compound; symmetry; theory; net magnetic moment μ [Bohr magnetons per atom]
tetragonal Eu2Au2Pb; P4/mbm; PBE+U; 2.9